ScPt2Zn3 [P6/mmm], Ta substituting for Sc, 1 in 6
functional: PET-OMat-S (machine-learned potential)
substitution energy: 1.94 eV

Y<sub>4</sub>Ge<sub>7</sub> [P2<sub>1</sub>, #4], antimony substituting for germanium (site 2 of 7), 1/28 substitution
functional: HSE
remark: doubtful: the cells may differ in a second way, such as a distortion that only some of them made, so their differences needn't come from the stated change
substitution energy: 0.24 eV

Pd<sub>2</sub>V<sub>5</sub>Ti [P-4m2, #115], scandium substituting for titanium, 1/4 substitution
functional: r2SCAN+SOC
substitution energy: 0.71 eV

CoTiSi<sub>4</sub> [R-3m, #166], aluminum substituting for silicon (6-fold site), 1/16 substitution
functional: DFT-LDA
remark: doubtful: it includes the strain energy of another functional's geometry
substitution energy: 0.16 eV

Zn<sub>3</sub>BeS<sub>4</sub> [P-43m, #215], aluminum substituting for zinc, 1/12 substitution
functional: GGA-PBEsol
substitution energy: 1.41 eV

Zn<sub>4</sub>PdY [F-43m, #216], zirconium substituting for yttrium, 1/4 substitution
functional: GGA-PBEsol
substitution energy: 0.72 eV

ordered Mg<sub>0.75</sub>Zn<sub>0.25</sub>O [P-43m, #215], nitrogen substituting for oxygen, 1/16 substitution
functional: r²SCAN
substitution energy: 5.98 eV

AlPt<sub>3</sub> [I4/mcm, #140], cobalt substituting for aluminum, 1/8 substitution
functional: GGA-PBEsol
substitution energy: 3.18 eV